DFT results

Compound, Symmetry, Method, Spectral position of the reflectivity minimum [nm], dip reflectance [%]
Al5PdNi4, P4/mmm, r²SCAN, 590, 30
MoRh2Zn, P4/mmm, r²SCAN, 620, 59
Cu3GeSeS3, Cm, r²SCAN, 470, 19
InRhPt2, P4/mmm, r²SCAN, 660, 59
AuSc3Si3, C2/m, r²SCAN, 740, 44
Al8Ga2Pd3, Cmmm, r²SCAN, 720, 55
Au2Pt2Ca5, Cmce, r²SCAN, 410, 29
PtRh3Nb2, Cmmm, r²SCAN, 460, 60